Relaxed structures from a DFT study of C on Al's site next to La on Al's site in Al2O3 (R-3c)

They can include metastable forms, forms that only their symmetry keeps from distorting, and reference structures, such as a clean host or a free molecule. Many lattices were held, and may come from another functional. Learned potentials proposed many of the starting structures, and made any amorphous part.

A supercell with the defect (74 Al, 1 C, 1 La and 114 O atoms, net moment 1 μB), relaxed in HSE06:
190
Lattice="4.7596 10.9917 -4.3321 7.1393 -9.6178 -4.3321 -11.8989 -1.374 -4.3321" pbc="T T T"
Al 0.005 0.04 -11.082
Al 0.037 -2.683 -10.604
Al -2.344 1.356 -10.632
Al 2.386 1.381 -10.588
O -0.894 -4.139 -9.832
O -0.71 -1.257 -9.751
O -3.258 -0.035 -9.784
O -0.72 1.262 -9.76
O 4.038 1.268 -9.754
O -3.03 2.852 -9.794
O -0.908 4.128 -9.752
O -3.152 -5.371 -9.684
O -3.131 -2.85 -9.738
O 1.678 -2.844 -9.703
O 4.038 -1.254 -9.734
O 1.464 0.01 -9.733
O 6.213 0.009 -9.746
O 1.654 2.862 -9.747
O -3.101 5.375 -9.743
Al -4.625 2.688 -9.029
Al -4.787 -5.498 -8.893
Al -0.017 -5.495 -8.868
Al -2.329 -1.405 -8.903
Al 2.397 -1.354 -8.89
Al 7.126 -1.361 -8.9
Al 0.016 2.747 -8.914
Al 4.754 2.753 -8.906
Al -2.379 6.873 -8.904
Al -4.611 -0.032 -8.488
Al -4.761 -8.231 -8.434
Al -2.414 -4.154 -8.399
Al 2.386 -4.093 -8.408
Al 0.031 -0.007 -8.435
Al 4.749 0.012 -8.431
Al 9.52 -0.006 -8.429
Al -2.34 4.132 -8.446
Al 2.388 4.124 -8.41
Al -4.768 8.254 -8.415
La -7.173 3.974 -7.826
O -3.831 1.442 -7.657
O -3.845 -9.595 -7.58
O -6.405 -8.359 -7.603
O -1.677 -8.342 -7.576
O 0.731 -6.786 -7.641
O -4.046 -6.749 -7.568
O -6.224 -5.48 -7.576
O 3.272 -5.5 -7.614
O -4.053 -4.219 -7.558
O 0.735 -4.248 -7.601
O 5.45 -4.228 -7.584
O -1.63 -2.672 -7.6
O -6.417 -2.582 -7.583
O 3.113 -2.63 -7.57
O 7.776 -2.587 -7.561
O -3.792 -1.397 -7.585
O 0.932 -1.382 -7.575
O 10.441 -1.386 -7.583
O 5.647 -1.344 -7.558
O -1.6 -0.158 -7.587
O 3.108 -0.106 -7.572
O 7.858 -0.1 -7.58
O 0.722 1.478 -7.596
O 5.487 1.484 -7.582
O 10.246 1.488 -7.595
O 3.295 2.717 -7.602
O -1.439 2.751 -7.593
O 8.065 2.755 -7.594
O -4.056 3.986 -7.614
O 0.729 4.011 -7.591
O 5.485 4.001 -7.583
O -1.65 5.612 -7.584
O 3.108 5.613 -7.581
O -6.221 5.917 -7.566
O -3.787 6.906 -7.573
O 0.918 6.868 -7.581
O -1.637 8.146 -7.575
O -6.426 8.234 -7.602
O -1.459 -5.475 -7.546
O -5.944 2.2 -7.466
O -4.058 9.715 -7.536
O -6.169 -0.054 -7.402
Al -7.123 -6.87 -6.765
Al 2.358 -6.882 -6.763
C -6.3 1.119 -6.765
Al -2.28 1.322 -6.754
Al 7.138 1.386 -6.777
Al -2.382 9.645 -6.758
Al -2.39 -6.87 -6.732
Al 0.009 -2.76 -6.733
Al -4.768 -2.736 -6.729
Al 4.747 -2.748 -6.731
Al 9.397 -2.687 -6.691
Al 2.361 1.371 -6.73
Al 0 5.494 -6.738
Al -4.677 5.573 -6.713
Al 4.751 5.486 -6.648
Al 2.364 -9.614 -6.253
Al 4.741 -5.498 -6.252
Al -2.361 -1.402 -6.251
Al 2.365 -1.377 -6.255
Al 7.09 -1.352 -6.25
Al -9.55 2.687 -6.256
Al 4.743 2.747 -6.267
Al -4.575 2.77 -6.278
Al -0.011 2.758 -6.277
Al -2.355 6.905 -6.256
Al 2.384 6.869 -6.254
Al 7.143 6.853 -6.262
Al -4.75 -5.487 -6.25
Al -0.011 -5.505 -6.244
Al -7.182 -1.348 -6.175
O -5.604 1.264 -5.537
O 1.613 2.606 -5.466
O -5.518 4.196 -5.538
O 3.943 4.186 -5.486
O 6.308 5.415 -5.463
O 4.03 6.82 -5.462
O 4.02 -9.726 -5.426
O 1.644 -8.13 -5.425
O 6.395 -8.139 -5.431
O -0.922 -6.871 -5.415
O 3.818 -6.877 -5.437
O -3.106 -5.606 -5.41
O 1.643 -5.613 -5.433
O 6.374 -5.606 -5.397
O -5.495 -4.01 -5.412
O -0.719 -4.013 -5.413
O 4.019 -4.013 -5.42
O -8.065 -2.759 -5.409
O -3.297 -2.757 -5.415
O 1.46 -2.762 -5.419
O 6.19 -2.733 -5.398
O -10.251 -1.489 -5.428
O -5.481 -1.508 -5.398
O -0.714 -1.496 -5.419
O 4.009 -1.5 -5.41
O -3.088 0.089 -5.416
O 1.672 0.105 -5.408
O 6.399 0.127 -5.374
O -10.481 1.361 -5.405
O -0.907 1.36 -5.426
O 3.868 1.378 -5.378
O -3.053 2.628 -5.41
O 6.455 2.607 -5.435
O -7.916 2.744 -5.396
O -0.761 4.239 -5.445
O -3.3 5.493 -5.424
O 1.407 5.5 -5.441
O -0.743 6.772 -5.405
O 1.643 8.358 -5.408
O 6.427 8.367 -5.434
O 3.828 9.632 -5.427
O -7.904 0.02 -5.277
Al 4.752 -8.241 -4.598
Al -2.37 -4.129 -4.562
Al 2.376 -4.13 -4.571
Al -9.546 -0.012 -4.56
Al 0.029 -0.008 -4.574
Al 4.717 -0.047 -4.604
Al -2.365 4.125 -4.555
Al 2.255 4.083 -4.599
Al 4.77 8.271 -4.616
Al -4.719 -0.08 -4.523
Al -7.242 1.375 -4.216
Al 2.367 -6.864 -4.103
Al -4.755 -2.773 -4.086
Al 0.005 -2.765 -4.079
Al 4.754 -2.743 -4.081
Al -2.369 1.355 -4.096
Al -0.029 5.509 -4.08
Al 2.404 1.439 -4.043
O 3.132 -5.385 -3.279
O -1.659 -2.85 -3.266
O 0.742 -1.27 -3.255
O -6.204 0.018 -3.272
O -1.456 -0.01 -3.257
O 0.72 1.244 -3.252
O -4.042 1.255 -3.292
O 2.959 2.968 -3.309
O 0.736 4.076 -3.285
O 0.935 -4.138 -3.241
O 3.117 -2.852 -3.249
O -4.026 -1.28 -3.24
O 3.353 0.049 -3.233
O -1.696 2.845 -3.245
O 2.632 5.423 -3.226
Al -2.375 -1.379 -2.407
Al 2.388 -1.37 -2.403
Al -0.044 2.726 -2.416
Al 0.002 0.001 -1.936
